First-principles data

[a learned potential, harmonic, on a structure that the potential relaxed and DFT didn't] RbNi4O8 (C2/m, #12), element: Ni: minimum optical mode frequency at Γ from a machine-learning force field (MLFF, imaginary modes negative) = 42 cm^-1, highest Γ-point phonon frequency without LO-TO splitting (machine-learning potential) = 665 cm^-1, phonon ω_min over cell-doubling q (ML potential, < 0 if imaginary) = 19 cm^-1, most negative phonon frequency (MLIP, 0 if no imaginary modes) = 0 cm^-1, maximum phonon frequency (machine-learning potential) = 673 cm^-1, average phonon frequency from a machine-learning interatomic potential = 416 cm^-1
[a learned potential, harmonic, on a structure that the potential relaxed and DFT didn't] Tl7Cu2F11 (Amm2, #38): minimum optical mode frequency at Γ from a machine-learning force field (MLFF, imaginary modes negative) = 15 cm^-1, highest Γ-point phonon frequency without LO-TO splitting (machine-learning potential) = 517 cm^-1, phonon ω_min over cell-doubling q (ML potential, < 0 if imaginary) = -33 cm^-1, most negative phonon frequency (MLIP, 0 if no imaginary modes) = -33 cm^-1, maximum phonon frequency (machine-learning potential) = 542 cm^-1
[a learned potential, harmonic, on a structure that the potential relaxed and DFT didn't] Y13Rh4Sb9Te4 (R3, #146): minimum optical mode frequency at Γ from a machine-learning force field (MLFF, imaginary modes negative) = 60 cm^-1, highest Γ-point phonon frequency without LO-TO splitting (machine-learning potential) = 211 cm^-1, phonon ω_min over cell-doubling q (ML potential, < 0 if imaginary) = 36 cm^-1, most negative phonon frequency (MLIP, 0 if no imaginary modes) = 0 cm^-1, maximum phonon frequency (machine-learning potential) = 213 cm^-1, average phonon frequency from a machine-learning interatomic potential = 129 cm^-1
[a learned potential, harmonic, on a structure that the potential relaxed and DFT didn't] palladosilicide (palladium silicide): minimum optical mode frequency at Γ from a machine-learning force field (MLFF, imaginary modes negative) = 51 cm^-1, highest Γ-point phonon frequency without LO-TO splitting (machine-learning potential) = 372 cm^-1, phonon ω_min over cell-doubling q (ML potential, < 0 if imaginary) = 40 cm^-1, most negative phonon frequency (MLIP, 0 if no imaginary modes) = 0 cm^-1, maximum phonon frequency (machine-learning potential) = 426 cm^-1, average phonon frequency from a machine-learning interatomic potential = 193 cm^-1
[PET-OMat, harmonic, on a structure that the potential relaxed and DFT didn't] Lu2CuTiO6 (P2_1/c, #14): minimum optical mode frequency at Γ from a machine-learning force field (MLFF, imaginary modes negative) = -89 cm^-1, highest Γ-point phonon frequency without LO-TO splitting (machine-learning potential) = 697 cm^-1, phonon ω_min over cell-doubling q (ML potential, < 0 if imaginary) = -86 cm^-1, most negative phonon frequency (MLIP, 0 if no imaginary modes) = -89 cm^-1, maximum phonon frequency (machine-learning potential) = 713 cm^-1
[PET-MAD, harmonic (on a structure that the potential relaxed and DFT didn't)] Ag3SO4 (Fm-3m, #225): minimum optical mode frequency at Γ from a machine-learning force field (MLFF, imaginary modes negative) = 52 cm^-1, highest Γ-point phonon frequency without LO-TO splitting (machine-learning potential) = 1039 cm^-1, phonon ω_min over cell-doubling q (ML potential, < 0 if imaginary) = 38 cm^-1, most negative phonon frequency (MLIP, 0 if no imaginary modes) = 0 cm^-1, maximum phonon frequency (machine-learning potential) = 1087 cm^-1, average phonon frequency from a machine-learning interatomic potential = 351 cm^-1
[PET-OMat, harmonic (on a structure that the potential relaxed and DFT didn't)] MgU2O2Te2 (P-4m2): minimum optical mode frequency at Γ from a machine-learning force field (MLFF, imaginary modes negative) = 53 cm^-1, highest Γ-point phonon frequency without LO-TO splitting (machine-learning potential) = 383 cm^-1, phonon ω_min over cell-doubling q (ML potential, < 0 if imaginary) = 7 cm^-1, most negative phonon frequency (MLIP, 0 if no imaginary modes) = 0 cm^-1, maximum phonon frequency (machine-learning potential) = 418 cm^-1, average phonon frequency from a machine-learning interatomic potential = 166 cm^-1
[a learned potential, harmonic, on a structure that the potential relaxed and DFT didn't] BeSO4 (beryllium sulfate) (Pc, #7): minimum optical mode frequency at Γ from a machine-learning force field (MLFF, imaginary modes negative) = 132 cm^-1, highest Γ-point phonon frequency without LO-TO splitting (machine-learning potential) = 1282 cm^-1, phonon ω_min over cell-doubling q (ML potential, < 0 if imaginary) = 60 cm^-1, most negative phonon frequency (MLIP, 0 if no imaginary modes) = 0 cm^-1, maximum phonon frequency (machine-learning potential) = 1322 cm^-1, average phonon frequency from a machine-learning interatomic potential = 612 cm^-1
[a learned potential, harmonic, on a structure that the potential relaxed and DFT didn't] Zr2Cu (I4/mmm): minimum optical mode frequency at Γ from a machine-learning force field (MLFF, imaginary modes negative) = 136 cm^-1, highest Γ-point phonon frequency without LO-TO splitting (machine-learning potential) = 211 cm^-1, phonon ω_min over cell-doubling q (ML potential, < 0 if imaginary) = 42 cm^-1, most negative phonon frequency (MLIP, 0 if no imaginary modes) = 0 cm^-1, maximum phonon frequency (machine-learning potential) = 214 cm^-1, average phonon frequency from a machine-learning interatomic potential = 139 cm^-1
[PET-MAD, harmonic (on a structure that the potential relaxed and DFT didn't)] MgBe2H6 (C2/c, #15): minimum optical mode frequency at Γ from a machine-learning force field (MLFF, imaginary modes negative) = 154 cm^-1, highest Γ-point phonon frequency without LO-TO splitting (machine-learning potential) = 2036 cm^-1, phonon ω_min over cell-doubling q (ML potential, < 0 if imaginary) = 91 cm^-1, most negative phonon frequency (MLIP, 0 if no imaginary modes) = 0 cm^-1, maximum phonon frequency (machine-learning potential) = 2058 cm^-1, average phonon frequency from a machine-learning interatomic potential = 892 cm^-1
[a learned potential, harmonic, on a structure that the potential relaxed and DFT didn't] ordered KBa0.5Ca0.5As (P-6m2, #187): minimum optical mode frequency at Γ from a machine-learning force field (MLFF, imaginary modes negative) = 21 cm^-1, highest Γ-point phonon frequency without LO-TO splitting (machine-learning potential) = 168 cm^-1, phonon ω_min over cell-doubling q (ML potential, < 0 if imaginary) = -51 cm^-1, most negative phonon frequency (MLIP, 0 if no imaginary modes) = -51 cm^-1, maximum phonon frequency (machine-learning potential) = 197 cm^-1
[PET-MAD, harmonic (on a structure that the potential relaxed and DFT didn't)] Ti3Ta2Tc3 (P4mm, #99): minimum optical mode frequency at Γ from a machine-learning force field (MLFF, imaginary modes negative) = 59 cm^-1, highest Γ-point phonon frequency without LO-TO splitting (machine-learning potential) = 288 cm^-1, phonon ω_min over cell-doubling q (ML potential, < 0 if imaginary) = 23 cm^-1, most negative phonon frequency (MLIP, 0 if no imaginary modes) = 0 cm^-1, maximum phonon frequency (machine-learning potential) = 289 cm^-1, average phonon frequency from a machine-learning interatomic potential = 180 cm^-1